With optPBE-vdW, we obtain for Na2OsCl6 (space group R-3, No. 148) ((0001) biaxial strain, ε = -1.5%) a maximum site-projected spin moment of 1.450 μB, a ΔE vs. the undeformed cell of 2.118 meV/atom and a mean in-plane stress σ∥ (positive = tensile) of -0.708 GPa.

With HSE06, we obtain for BaLaFeTaO6 (space group I-4, No. 82) (uniaxial ε_[100] = -2.4%, ε⊥ = 0) a maximum site-projected spin moment of 3.653 μB.

Calculations on ZnCuMo2O8 (space group P-1, No. 2) with PBEsol yield a maximum site-projected spin moment of 0.563 μB.

With r²SCAN, we obtain for Re3Fe (space group P63/mmc, No. 194) (remark: doubtful) a maximum site-projected spin moment of 2.148 μB.

With BEEF-vdW, we obtain for α-O (space group C2/m) (+2% uniaxial strain along [010], other dimensions held) a maximum site-projected spin moment of 0.821 μB.

Calculations on NaMnAsO4 (space group I-4) with HSE06 yield a maximum site-projected spin moment of 4.531 μB.

Calculations on Sr2FeTaO6 (space group P4/mmm, No. 123) ((001) biaxial strain, ε = +3%) with N12-SX yield a maximum site-projected spin moment of 4.145 μB.

Calculations on lanthanum gadolinium oxide (space group P2/c, No. 13) with HSE06 yield a maximum site-projected spin moment of 6.920 μB.